First-principles data

Compound & Space group & Case & Theory & Remark & Result \\
\hline
anatase TiO₂ co-doped with 1 Nd on Ti and 1 F on O sites per 8 formula units & - & most stable ordering identified (Cm), optimized at zero stress & r2SCAN+rVV10 & not checked against measurements; its symmetry isn't settled & average distance from Ti to its bonded neighbors 1.938 angstrom; length of the shortest bond to any titanium atom 1.835 angstrom; ECoN(Ti) 5.8; largest deviation of Ti from its ideal lattice site 0.32 angstrom; average distance from Nd to its bonded neighbors 2.316 angstrom; length of the shortest bond to any neodymium atom 2.220 angstrom \\
α-cristobalite SiO₂(101) with 4.9 Q³ silanols/nm² & - & Cl atom (in Cl3H2Hf2O3; bonded to Hf; accepting an H bond from O; one of 3 alike) of the adsorbed product of the step Hf-O-H* + HfCl4 → Hf-O-HfCl3* + HCl (earlier: HfCl4 binds at O-H and loses Cl as HCl, then H2O replaces the grafted group's Cl with OH, releasing HCl (three times)), θ = 0.61 nm⁻² & HSE06 ΔSCF on r2SCAN+rVV10 geometries & not checked against measurements; the product may have lower forms & Cl 2p3/2 core-level shift (CLS) from the line of Cl bound to Hf in gas-phase HfCl₄ -1.43 eV \\
non-crystalline InGaZnO₄ formed by cooling at 3 kelvin per picosecond & - & O atom (neighbours In at 2.08 Å (which has 5 O), In at 2.10 Å (4 O), In at 2.17 Å (6 O); 2.85 Å from the defect) at an O vacancy (charge 0; the missing O was bonded to 1 In, 1 Ga and 2 Zn; nearest metals Ga at 1.7 Å, Zn at 1.7 Å, In at 2.6 Å, Zn at 2.8 Å and Ga at 3.7 Å) & r2SCAN ΔSCF & not checked against measurements; a learned potential made the glass & O 1s core-level shift (CLS) from the mean O binding energy in the pristine film -0.51 eV \\
ferroelectric lithium metaniobate & R3c, rhombohedral & interstitial molybdenum & DFT (r2SCAN) & - & Mo–O nearest-neighbour bond length for charge 0 2.11 angstrom \\